Q: What does DFT (r2SCAN) give for ScPb2TaO6 (space group Pmm2) (-1% uniaxial strain along [100])?
A: The effective mass of electrons is 0.34 m0.

Q: What does DFT (PBEsol) give for CaY₂Ta₂O₉ (calcium yttrium tantalum oxide) (space group I4/mmm) (external pressure of 4 GPa)?
A: The effective mass of electrons is 0.41 m0.

Task: estimate the PBEsol+D3 result for ordered MgS₀.₆Se₀.₄ (space group R3m).
Answer: effective mass of electrons 0.22 m0

Q: What does DFT-LDA give for NaNbSe₂ (sodium niobium selenide) (space group P6₃/mmc) (+2.4% (0001) biaxial strain)?
A: The effective mass of electrons is 0.58 m0.

Q: What does GFN1-xTB (tight binding) give for AlB₅N₆ (space group R32) (uniaxially strained by +1.6% along [11-20], zero transverse strain)?
A: The effective mass of electrons is 1.28 m0.

Task: estimate the AM05 result for Ti₃N₂O₃ (space group Cmc2₁) (+1.6% (001) biaxial strain).
Answer: effective mass of electrons 1.51 m0

Task: estimate the DFT (PBEsol) result for ordered Ge₀.₀₆₂₅Si₀.₉₃₇₅ (space group Amm2) (-0.8% (010) biaxial strain).
Answer: effective mass of electrons 0.26 m0

Q: What does DFT (r2SCAN) give for BaSnZr₂O₆ (barium tin zirconium oxide) (space group Pmm2) (+1% (001) biaxial strain)?
A: The effective mass of electrons is 0.89 m0.